amorphous In-Ga-Zn oxide (In:Ga:Zn = 4:1:1), In atom (with a share of the trapped electrons; neighbours O at 2.15, 2.21, 2.24 and 2.35 Å; nearest metal Ga at 2.71 Å; 4.44 Å from the defect) at an O vacancy holding one H (charge -1; as H on metal; the missing O was bonded to 2 In and 2 Ga; nearest metals Ga at 1.8 Å, Ga at 2.2 Å, In at 2.3 Å, In at 2.3 Å and Ga at 3.4 Å) / r2SCAN ΔSCF (remark: not checked against measurements; a learned potential made the glass; the structure isn't a minimum in HSE06; it may ionize in a larger cell; metals trap two of the electrons, and in HSE06 such forms are almost never as stable as charge +1; without the cell's charged background, about 0.2 eV higher per unit of positive charge) / In 3d binding energy relative to the average for indium in the defect-free film -0.27 eV